With r²SCAN+rVV10, we obtain for Cs2AgBr4 (space group P4/mmm, No. 123) a site magnetic moment (max.) of 0.28 μB, a μ_0M_s of 0.00 T and an energy change from FM to the most stable non-FM ordering of -31 meV per magnetic atom.

With r²SCAN+rVV10, we obtain for Li3FeSe2I2 (space group Pmc2_1, No. 26) a site magnetic moment (max.) of 3.52 μB, a μ_0M_s of 0.00 T and an energy change from FM to the most stable non-FM ordering of -408 meV per magnetic atom.

Calculations on Cr2NbN3 (space group Immm) with DFT-r2SCAN yield a site magnetic moment (max.) of 2.31 μB, a μ_0M_s of 0.94 T, an abs((N_↑ − N_↓)/(N_↑ + N_↓)) at E_F of 1 % and an energy change from FM to the most stable non-FM ordering of 60 meV per magnetic atom.

With DFT-r2SCAN, we obtain for MgMn3As2 (space group P-62m, No. 189) (remark: the magnetic order is undecided) a site magnetic moment (max.) of 4.09 μB, a μ_0M_s of 0.35 T, an abs((N_↑ − N_↓)/(N_↑ + N_↓)) at E_F of 89 % and an energy change from FM to the most stable non-FM ordering of -104 meV per magnetic atom.

With r²SCAN+U, we obtain for FeVF6 (space group R-3, No. 148) a site magnetic moment (max.) of 4.08 μB, a μ_0M_s of 0.35 T and an energy change from FM to the most stable non-FM ordering of -57.7 meV per magnetic atom.

With DFT-r2SCAN, we obtain for Ti4Nb13 (space group I4/m, No. 87) (remark: the magnetic order is undecided) a site magnetic moment (max.) of 0.12 μB, a μ_0M_s of 0.05 T, an abs((N_↑ − N_↓)/(N_↑ + N_↓)) at E_F of 0.0 % and an energy change from FM to the most stable non-FM ordering of 0.0 meV per magnetic atom.

Calculations on K2CuMnF6 (space group P4/mbm) with PBE+U yield a site magnetic moment (max.) of 4.20 μB, a μ_0M_s of 0.31 T and an energy change from FM to the most stable non-FM ordering of -62 meV per magnetic atom.

With r²SCAN+U, we obtain for CePt3Cr4O12 (space group Im-3, No. 204) a site magnetic moment (max.) of 2.38 μB, a μ_0M_s of 0.56 T, an abs((N_↑ − N_↓)/(N_↑ + N_↓)) at E_F of 92 % and an energy change from FM to the most stable non-FM ordering of 15 meV per magnetic atom.